tetragonal (P42/nmc) HfO2 with Er on 6.25% of the cation sites and compensating vacancies on 1.56% of the O sites (clamped to the polar phase's (111) plane at +2% biaxial strain, in its own lowest orientation, one quasi-random Hf30Er2O63 cell) was studied in HSE06 on r2SCAN+rVV10 geometries (remark: not checked against measurements; the tetragonal cell is distorted, and is tetragonal only on average; 4f levels left out), where its highest filled level relative to the polar Pca21 film's (aligned at the anions) equals -0.04 eV and its lowest empty level relative to the polar Pca21 film's (aligned at the anions) equals 0.87 eV.
Within HSE06 on r2SCAN+rVV10 geometries, polar o-HfO2 with 3.12% of the cations replaced by Be and 1.56% of the O sites left vacant as compensation (epitaxial constraint: polar phase (001), biaxial strain -2%, orientation of lowest energy for this phase, 1 SQS, Hf31BeO63) (remark: not checked against measurements) is found to have a highest filled level relative to the polar Pca21 film's (aligned at the anions) of -0.04 eV and a lowest empty level relative to the polar Pca21 film's (aligned at the anions) of -0.04 eV.
antipolar orthorhombic Pbca Hf0.5Zr0.5O2 with a barium cation fraction of 3.12% and a compensating oxygen-vacancy concentration of 1.56% of O sites (epitaxial constraint: polar phase (001), biaxial strain -2%, orientation of lowest energy for this phase, 1 SQS, Zr16Hf15BaO63) was studied in HSE06 on r2SCAN+rVV10 geometries (remark: not checked against measurements), where its highest filled level relative to the polar Pca21 film's (aligned at the anions) equals -0.18 eV and its lowest empty level relative to the polar Pca21 film's (aligned at the anions) equals -0.13 eV.
Within HSE06 on r2SCAN+rVV10 geometries, polar orthorhombic ZrO2 (space group 29) with a cation-site Ce fraction of 6.25% (epitaxial constraint: polar phase (001), biaxial strain +2%, orientation of lowest energy for this phase, 1 SQS, Zr30Ce2O64) (remark: not checked against measurements) is found to have a highest filled level relative to the polar Pca21 film's (aligned at the anions) of -0.01 eV and a lowest empty level relative to the polar Pca21 film's (aligned at the anions) of 0.05 eV.
antipolar orthorhombic (Pbca) Hf0.5Zr0.5O2 (clamped to the polar phase's (101) plane at -1% biaxial strain, in its own lowest orientation, one quasi-random Hf16Zr16O64 cell) was studied in HSE06 on r2SCAN+rVV10 geometries (remark: not checked against measurements), where its highest filled level relative to the polar Pca21 film's (aligned at the anions) equals -0.12 eV and its lowest empty level relative to the polar Pca21 film's (aligned at the anions) equals -0.17 eV.
Within HSE06 on r2SCAN+rVV10 geometries, the polar o-phase of ZrO2 (Pca2₁) (coherent with the (011) plane of the polar phase at +3% biaxial strain, in its own most stable orientation) (remark: not checked against measurements) is found to have a highest filled level relative to the polar Pca21 film's (aligned at the anions) of 0.00 eV and a lowest empty level relative to the polar Pca21 film's (aligned at the anions) of 0.00 eV.
Within HSE06 on r2SCAN+rVV10 geometries, antipolar orthorhombic Pbca Hf0.5Zr0.5O2 with a magnesium cation fraction of 3.12% and a compensating oxygen-vacancy concentration of 1.56% of O sites (epitaxial constraint: polar phase (001), biaxial strain +1%, orientation of lowest energy for this phase, 1 SQS, Zr16Hf15MgO63) (remark: not checked against measurements) is found to have a highest filled level relative to the polar Pca21 film's (aligned at the anions) of -0.11 eV and a lowest empty level relative to the polar Pca21 film's (aligned at the anions) of 0.12 eV.
polar o-HfO2 with 6.25% of the cations replaced by Gd and 1.56% of the O sites left vacant as compensation (epitaxial constraint: polar phase (111), biaxial strain +1%, orientation of lowest energy for this phase, 1 SQS, Hf30Gd2O63) was studied in HSE06 on r2SCAN+rVV10 geometries (remark: not checked against measurements; 4f levels left out), where its highest filled level relative to the polar Pca21 film's (aligned at the anions) equals 0.00 eV and its lowest empty level relative to the polar Pca21 film's (aligned at the anions) equals 0.00 eV.
Within HSE06 on r2SCAN+rVV10 geometries, antipolar orthorhombic Pbca ZrO2 with an indium cation fraction of 6.25% and a compensating oxygen-vacancy concentration of 1.56% of O sites (epitaxial constraint: polar phase (111), biaxial strain -2%, orientation of lowest energy for this phase, 1 SQS, Zr30In2O63) (remark: not checked against measurements) is found to have a highest filled level relative to the polar Pca21 film's (aligned at the anions) of -0.11 eV and a lowest empty level relative to the polar Pca21 film's (aligned at the anions) of -0.21 eV.
Within HSE06 on r2SCAN+rVV10 geometries, polar o-HfO2 with 6.25% of the cations replaced by Ca and 3.12% of the O sites left vacant as compensation (epitaxial constraint: polar phase (001), biaxial strain +2%, orientation of lowest energy for this phase, 1 SQS, Hf30Ca2O62) (remark: not checked against measurements) is found to have a highest filled level relative to the polar Pca21 film's (aligned at the anions) of -0.02 eV and a lowest empty level relative to the polar Pca21 film's (aligned at the anions) of 0.04 eV.
polar o-HfO2 with 12.5% of the cations replaced by Gd and 3.12% of the O sites left vacant as compensation (epitaxial constraint: polar phase (111), biaxial strain +2%, orientation of lowest energy for this phase, 1 SQS, Hf28Gd4O62) was studied in HSE06 on r2SCAN+rVV10 geometries (remark: not checked against measurements; 4f levels left out), where its highest filled level relative to the polar Pca21 film's (aligned at the anions) equals 0.00 eV and its lowest empty level relative to the polar Pca21 film's (aligned at the anions) equals 0.00 eV.